Task: estimate the r²SCAN result for a Hf2CuGe2(010) slab [C2/m] (5.7 Å film).
Answer: surface formation energy 2.06 J/m²

Task: estimate the HISS result for an In4GaPAs4(010) slab [Cm] (4.2 Å film) (remark: doubtful: it includes the strain energy of another functional's geometry).
Answer: surface formation energy 0.52 J/m²

Task: estimate the HSE06 result for a BiNbO4(110) slab [Cmc2_1] (3.8 Å film).
Answer: surface formation energy 0.31 J/m²

Task: estimate the optPBE-vdW result for a ScAg8Zn2(110) slab [C2/m] (11.9 Å film) (remark: doubtful: it includes the strain energy of another functional's geometry).
Answer: surface formation energy 1.14 J/m²

Task: estimate the HSE06 result for a ZnAl3(010) slab [C2/m] (4.2 Å film) (remark: doubtful: it includes the strain energy of another functional's geometry).
Answer: surface formation energy 0.98 J/m²

Task: estimate the PBEsol result for a Be2HgZnS4(010) slab [Cm] (9.2 Å film).
Answer: surface formation energy 0.32 J/m²

Q: What does rev-vdW-DF2 give for a Sr4Au2N(100) slab [I4/mmm] (12.6 Å film) (remark: doubtful: it includes the strain energy of another functional's geometry)?
A: The surface formation energy is 0.55 J/m².

Q: What does HSE06 give for a FeB-type ZrGe(001) slab (13.4 Å film) (remark: doubtful: it includes the strain energy of another functional's geometry)?
A: The surface formation energy is 1.49 J/m².